Calculated properties

Task: estimate the r2SCAN molecular dynamics result for one impact of a neutral 25 eV Ar atom on SiO₂(101) (α-cristobalite), 4.9 nm⁻² single silanols + 2.5 nm⁻² added HCl (incident along the normal, aimed at a point 0.1 Å from the highest Si atom, on a line that passes 1.16 Å from H 0.5 Å above the top and 0.81 Å from O 0.1 Å below the top, slab at 0 K) (remark: not checked against measurements; the total energy wasn't well conserved; one trajectory, not a mean).
Answer: kinetic energy of the reflected Ar 1.80 eV and share of its energy that the reflected Ar keeps 7.2 %

Q: What does optB88-vdW//rev-vdW-DF2 give for the reaction Al(CH3CH(CH2)CH3)2(iPr-amd)* → Al(CH3CH(CH2)CH3)2* + iPr-amd* on Al/Cu-terminated θ-CuAl2(101) (iPr-amd: N,N'-diisopropylacetamidinate) (remark: this method puts whole depositions too far uphill)?
A: The reaction energy (each species adsorbed separately) is -0.09 eV.

Q: What does PBEsol on HSE06 geometries give for a pair made of Ga-site Ge and a native N interstitial in GaN (charge +1, spin 1/2, about C1 symmetry, nucleus: Ga with 4 N at 1.93 to 1.95 Å, 4.54 Å from the atom with the most spin) (remark: the isotropic part lacks core polarization)?
A: The isotropic ⁶⁹Ga hyperfine coupling a is 22.1 MHz and the axial ⁶⁹Ga hyperfine coupling b (A∥ = a + 2b) is 3.03 MHz.

Q: What does HISS + one-dimensional multiphonon theory with HSE06 coupling give for Si-site Bi in N₂OSi₂ (space group Cmc2₁) (spin state with total moment 0 μB for defect charge -1 and 1 μB for defect charge -2) (remark: it has rearranged away from the named sites; one charge is never the lowest (negative U); such values missed their lab check badly, and real capture can be far faster)?
A: The direct multiphonon capture cross-section at 300 K (electron capture at charge -1) is 2e-20 cm².

Task: estimate the r2SCAN with a full core hole result for an O atom (neighbours Ga at 1.80 Å (which has 4 O), Ga at 1.86 Å (5 O)) in amorphous In-Ga-Zn oxide (In:Ga:Zn = 2:3:1) (defect-free, quenched sample 4, 1 eV broadening, energy scale calibrated to ZnO's measured peak) (remark: not checked against measurements; a learned potential made the glass).
Answer: peak cross-section of the O K-edge absorption (1st of 4 peaks) 1.07 Mb, peak cross-section of the O K-edge absorption (2nd of 4 peaks) 0.86 Mb, peak cross-section of the O K-edge absorption (3rd of 4 peaks) 0.65 Mb and peak cross-section of the O K-edge absorption (4th of 4 peaks) 0.38 Mb

Task: estimate the r2SCAN ΔSCF on r2SCAN+rVV10 geometries result for a surface O atom (bonded to H and Ga, and to Ga of the adsorbate; 0.3 Å below the adsorbate-free surface's top heavy atom) beside the adsorbed product of the step O-GaMe2* + N2O → O-GaMe(OMe)* + N2 (earlier: GaMe3 binds at O-H and loses Me as CH4) on hydroxylated (010) surface of β-Ga₂O₃ with OH densities of 5.8 nm⁻² (terminal) and 5.8 nm⁻² (bridging) (0.73 nm⁻² coverage) (remark: its lab check passed, but had no case like this; the product may have lower forms).
Answer: core-level O 1s binding energy (from the vacuum level of the adsorbate-free surface, calibrated to one measured line) 537.89 eV, core-level O 1s binding-energy shift (relative to the substrate's own line) 2.15 eV, initial-state part of the O 1s shift (relative to the substrate's own line) 1.25 eV and final-state (screening) part of the O 1s shift (relative to the substrate's own line) 0.90 eV

Q: What does PBEsol on HSE06 geometries give for a pair made of O-site C and O-site C in α-Al₂O₃ (charge 0, spin 1, about C1 symmetry, nucleus: Al with 5 O at 1.87 to 2.02 Å and 1 C at 1.97 Å, 2.78 Å from the atom with the most spin)?
A: The quadrupole coupling eQVzz/h of ²⁷Al is -7.43 MHz and the net spin on the atom (in its Voronoi cell) is 0.069 electrons.

Task: estimate the HSE06 on r2SCAN+rVV10 geometries result for vacancy-compensated Ba-doped Pca2₁ ZrO₂, Ba on 6.25% of cation sites and vacancies on 3.12% of O sites ((111) film, +2% biaxial strain, Zr₃₀Ba₂O₆₂ SQS cell, homogeneous polarization switching via the tetragonal phase) (remark: not checked against measurements; the polar phase is strongly distorted; the tetragonal structure is distorted; the reversed state isn't stable).
Answer: barrier to reach the tetragonal phase 13.8 meV per formula unit

Q: What does r²SCAN give for a pair made of O-site N and O-site N in OZn (charge -1, Cs symmetry, local vibrational mode: the 3rd highest of 3) (remark: may lie within the host's longitudinal optical band)?
A: The share of the mode's kinetic energy (on the defect's N with the shorter distance to its nearest Zn) is 0.72, the share of the mode's kinetic energy (on the defect's N with the longer distance to its nearest Zn) is 0.07, the share of the mode's kinetic energy (on a Zn 1.93 Å from the defect's N) is 0.03 and the angle of the motion from the c axis (for the defect's N with the shorter distance to its nearest Zn) is 45 degrees.

Task: estimate the rev-vdW-DF2 result for Ir(211) precovered with 2.2 B/nm² and bearing adsorbed Ir(C₂H₄)₂(acac) (1.82 nm² cell, acac: acetylacetonate) (remark: this method missed its lab check on clean surfaces; it may split as it lands).
Answer: adsorption energy (negative if bound) -3.14 eV and change in adsorption energy from the clean surface (positive if weaker) 0.06 eV

Task: estimate the harmonic transition-state theory on r2SCAN+rVV10//rev-vdW-DF2 result for F atom transfer from adsorbed PF₂ to the Si-terminated Mo₅Si₃(110) surface, leaving PF* (remark: the same calculation in rev-vdW-DF2 missed its lab check on barriers).
Answer: log10 of the forward rate constant in s⁻¹ (200 °C) 2.9, log10 of the forward rate constant in s⁻¹ (300 °C) 4.6, log10 of the forward rate constant in s⁻¹ (400 °C) 5.8 and log10 of the backward rate constant in s⁻¹ (300 °C, per site at unit coverages) 4.5

Q: What does HSE give for a Sb-vacancy complex in Ge (at the measured lattice, charge 0, spin 1/2, about Cs symmetry, nucleus: Ge with 4 Ge at 2.45 to 2.46 Å, 4.09 Å from the atom with the most spin, mean of 2 alike) (remark: the isotropic part lacks core polarization)?
A: The isotropic ⁷³Ge hyperfine coupling a is -14.9 MHz and the axial ⁷³Ge hyperfine coupling b (A∥ = a + 2b) is -2.08 MHz.